Simulation summary

compound & space group & system & theory & remark & result \\
\hline
BaCuScTe3 & Cmcm & holes & HSE06+SOC & - & S (600 K, doping 1e+18 cm⁻³) 449 μV K⁻¹; S (600 K, doping 1e+19 cm⁻³) 264 μV K⁻¹; S (600 K, doping 1e+20 cm⁻³) 124 μV K⁻¹ \\
Sc4In2O9 & P-3c1 & holes & r2SCAN+SOC & - & S (600 K, doping 1e+18 cm⁻³) 822 μV K⁻¹; S (600 K, doping 1e+19 cm⁻³) 623 μV K⁻¹; S (600 K, doping 1e+20 cm⁻³) 425 μV K⁻¹; S (600 K, doping 1e+21 cm⁻³) 230 μV K⁻¹ \\
orthorhombic CaSnSeS & #25 & hole carriers & r2SCAN+SOC & The undoped crystal's own electrons and holes change the coefficient by 10 μV/K or more up to 10¹⁸ per cm³ at 300 K, up to 10¹⁹ at 600 K and up to 10¹⁹ at 900 K, and the second set's often at heavier doping and lower temperature too. Those values hang on the gap, and on giving electrons and holes the same relaxation time. r2SCAN usually makes a gap too narrow. HSE06 gives these bands a gap of 0.13 eV & S (600 K, doping 1e+18 cm⁻³) 65 μV K⁻¹; S (600 K, doping 1e+19 cm⁻³) 143 μV K⁻¹; S (600 K, doping 1e+20 cm⁻³) 81 μV K⁻¹ \\
orthorhombic CaSn2O5 & #63 & CB electrons & r2SCAN+SOC & - & S (600 K, doping 1e+18 cm⁻³) -431 μV K⁻¹; S (600 K, doping 1e+19 cm⁻³) -238 μV K⁻¹; S (600 K, doping 1e+20 cm⁻³) -84 μV K⁻¹ \\
rhombohedral NaSmTe2 & #166 & CB electrons & r2SCAN+SOC & The undoped crystal's own electrons and holes change the coefficient by 10 μV/K or more up to 10¹⁸ per cm³ at 900 K, and the second set's often at heavier doping and lower temperature too. Those values hang on the gap, and on giving electrons and holes the same relaxation time. r2SCAN usually makes a gap too narrow. In the DFT code and without spin-orbit coupling, HSE06 gives these bands a gap of 1.72 eV & S (600 K, doping 1e+18 cm⁻³) -607 μV K⁻¹; S (600 K, doping 1e+19 cm⁻³) -410 μV K⁻¹; S (600 K, doping 1e+20 cm⁻³) -219 μV K⁻¹; S (600 K, doping 1e+21 cm⁻³) -76 μV K⁻¹ \\
monoclinic AgV3O8 & #11 & CB electrons & HSE06+SOC & - & S (600 K, doping 1e+18 cm⁻³) -740 μV K⁻¹; S (600 K, doping 1e+19 cm⁻³) -542 μV K⁻¹; S (600 K, doping 1e+20 cm⁻³) -343 μV K⁻¹; S (600 K, doping 1e+21 cm⁻³) -142 μV K⁻¹ \\
trigonal BiInWO6 & #163 & hole carriers & HSE06+SOC & - & S (600 K, doping 1e+18 cm⁻³) 496 μV K⁻¹; S (600 K, doping 1e+19 cm⁻³) 301 μV K⁻¹; S (600 K, doping 1e+20 cm⁻³) 130 μV K⁻¹; S (600 K, doping 1e+21 cm⁻³) 60 μV K⁻¹ \\
cubic Au2S (digold sulfide) & #224 & CB electrons & r2SCAN+SOC & - & S (600 K, doping 1e+18 cm⁻³) -570 μV K⁻¹; S (600 K, doping 1e+19 cm⁻³) -377 μV K⁻¹; S (600 K, doping 1e+20 cm⁻³) -209 μV K⁻¹; S (600 K, doping 1e+21 cm⁻³) -82 μV K⁻¹ \\
heterogenite (cobalt(III) oxyhydroxide) & #166 & CB electrons & r2SCAN+U+SOC & - & S (600 K, doping 1e+18 cm⁻³) -782 μV K⁻¹; S (600 K, doping 1e+19 cm⁻³) -584 μV K⁻¹; S (600 K, doping 1e+20 cm⁻³) -386 μV K⁻¹; S (600 K, doping 1e+21 cm⁻³) -199 μV K⁻¹ \\
Ca6Se5S & C2/m & electrons & r2SCAN+SOC & - & S (600 K, doping 1e+18 cm⁻³) -587 μV K⁻¹; S (600 K, doping 1e+19 cm⁻³) -389 μV K⁻¹; S (600 K, doping 1e+20 cm⁻³) -200 μV K⁻¹; S (600 K, doping 1e+21 cm⁻³) -57 μV K⁻¹ \\
Ca4BiNTe & Cmcm & holes & r2SCAN+SOC & The undoped crystal's own electrons and holes change the coefficient by 10 μV/K or more up to 10¹⁸ per cm³ at 900 K, and the second set's often at heavier doping and lower temperature too. Those values hang on the gap, and on giving electrons and holes the same relaxation time. r2SCAN usually makes a gap too narrow. HSE06 gives these bands a gap of 0.87 eV & S (600 K, doping 1e+18 cm⁻³) 446 μV K⁻¹; S (600 K, doping 1e+19 cm⁻³) 262 μV K⁻¹; S (600 K, doping 1e+20 cm⁻³) 122 μV K⁻¹ \\
monoclinic HfSe3 (hafnium triselenide) & #11 & hole carriers & HSE06+SOC & - & S (600 K, doping 1e+18 cm⁻³) 571 μV K⁻¹; S (600 K, doping 1e+19 cm⁻³) 382 μV K⁻¹; S (600 K, doping 1e+20 cm⁻³) 196 μV K⁻¹; S (600 K, doping 1e+21 cm⁻³) 71 μV K⁻¹ \\